Computed values

1. ZnIn2Se3S (P1): r2SCAN+rVV10 theoretical minimum direct energy gap 1.56 eV
2. Pt4Au5 (I4/mmm): DFT (r2SCAN) Pt 5d partial density of states at the Fermi level per eV per Pt atom 1.00, Au 5d partial density of states at the Fermi level per eV per Au atom 0.19
3. Hf4AuC2Sb (P-6m2): DFT (r2SCAN) ΔEf -0.80 eV per atom
4. BaCaBiBr (R-3m): r2SCAN+rVV10 Ba 5p PDOS per atom integrated over occupied states 6.0, occupied Ba 5p band centre relative to the VBM -13.12 eV, Bi 6s PDOS per atom integrated over occupied states 1.8, occupied Bi 6s band centre relative to the VBM -9.05 eV, Bi 6p PDOS per atom integrated over occupied states 5.0, occupied Bi 6p band centre relative to the VBM -0.43 eV
5. LiSrMgSn2 (I-4m2): DFT (r2SCAN) Sr 4d partial density of states at the Fermi level per eV per Sr atom 0.20, Sn 5s partial density of states at the Fermi level per eV per Sn atom 0.016, Sn 5p partial density of states at the Fermi level per eV per Sn atom 0.42
6. SmYO2Br2 (P4mm): r2SCAN+rVV10 shifted to the HSE06 gap refractive index n (λ → ∞) 2.00, clamped-ion dielectric permittivity ε(∞) 4.01, optical constant n at 589 nm 2.04, long-wavelength birefringence 0.087, refractive-index anisotropy at 589 nm 0.092, Abbe number (νd) 37
7. Cs2Cu3IrF12 (R-3m): r2SCAN+U μ_0M_s 0.080 T
8. Np5PS4 (I4/m): DFT (r2SCAN) Np spin moment magnitude (with SOC) 3.44 μ_B, total ms (with SOC) 0.18 μB per formula unit